DFT results

formula & case & method & remark & result \\
\hline
amorphous indium-zinc oxide (1:2 In:Zn) & Zn atom (bonded to 4 O and 1 H; to 4 O without the defect; 1.93 Å from the defect) at interstitial H (charge -1; as H on metal; nearest metals Zn at 1.9 Å, In at 1.9 Å, Zn at 1.9 Å, Zn at 3.2 Å and Zn at 3.2 Å) & LAK on r2SCAN geometries & such values missed their lab check; a learned potential made the glass; usually not the lowest form at this charge; includes a lasting rearrangement of the glass; the sign means little, as η is near 1 & C_Q(⁶⁷Zn) 31.3 MHz \\
amorphous gallium-zinc oxide (1:2 Ga:Zn) & Zn atom (with a share of the trapped electrons; neighbours O at 1.86 and 2.18 Å; nearest metal Ga at 2.42 Å; 2.61 Å from the defect) at interstitial H (charge -1; as a hydroxyl; nearest metals Ga at 2.5 Å, Zn at 2.6 Å, Zn at 2.7 Å, Zn at 2.8 Å and Ga at 2.8 Å) & HSE06 on r2SCAN geometries & such values missed their lab check; a learned potential made the glass; metals trap two of the electrons, and in HSE06 such forms are almost never as stable as charge +1 & C_Q(⁶⁷Zn) -48.8 MHz; asymmetry η$_{Q}$ of the quadrupole coupling tensor 0.73 \\